Calculated properties

NbWB2 in Amm2, No. 38 by LDA → density of states within about 0.4 eV of the Fermi level 0.356 states/eV per atom
BeCu2GeO4 in I-4, No. 82 by HSE06 → formation energy -1.44 eV per atom
Ni3Ag2In in C2, No. 5, under 20 GPa by r2SCAN → lattice constant a 8.082 Å, lattice constant b 4.416 Å, lattice constant c 5.056 Å, density 10.94 g/cm³, mean distance to the nearest neighbour 2.527 Å, shortest distance from Ni to its first shell of neighbours 2.499 Å
AgZnBi in C2/m, No. 12, +2.4% (010) biaxial strain by HSE06 → density of states within about 0.2 eV of the Fermi level 0.208 states/eV per atom, energy relative to the unstrained cell 5.196 meV/atom, mean in-plane stress, positive in tension 1.507 GPa
NaAuC2 in P4/mmm, No. 123, +1% (001) biaxial strain by HSE06 → strain normal to the (001) plane -0.013 %
TiTaS2Se2 in C2/m, No. 12 by r²SCAN+D3(BJ) → density of states within about 0.2 eV of the Fermi level 0.411 states/eV per atom
PtPdSi4 in R-3m, No. 166 by PET-OMat-S (machine-learned potential) → formation energy -0.31 eV per atom
Cu2CdGeTe4 in I-42m, +3% shear strain between [110] and [001] by HSE06 → calculated band gap 0.68 eV